DFT results

| Crystal | Symmetry | Case | Functional | Remark | Result |
|---|---|---|---|---|---|
| InGaZnO4 | P2/m | Si-N pair (Si_Ga–N_O), row-ordered Ga/Zn, charge state +2, C1 symmetry | RPBE at r2SCAN's lattice | - | ⟨d(Si–O)⟩ over 2 O neighbors of the defect Si 1.659 angstrom; nitrogen–oxygen bond distance in the defect center 1.605 angstrom |
| monoclinic HfO2 | P21/c | vacancy-Si pair (V_O–Si_Hf), defect charge -1, O site with CN = 3, C1 point symmetry | PBEsol at r2SCAN's lattice | - | ⟨d(Si–O)⟩ over 2 O neighbors of the defect Si 1.737 angstrom |
| ordered Hf0.5Zr0.5O2 | Pc | vacancy-Si pair (V_Zr–Si_Hf), polar orthorhombic polymorph, Hf/Zr ordered in alternate (001) layers, net charge -4, local symmetry C1 | HSE06 at r2SCAN's lattice | - | ⟨d(Si–O)⟩ over 2 O neighbors of the defect Si 1.606 angstrom |
| α-quartz SiO2 | - | interstitial Si (Si_i), q = +4, point group C1 | PBEsol at r2SCAN's lattice | further local modes may be missing | ⟨d(Si–O)⟩ over 2 O neighbors of the defect Si 1.586 angstrom |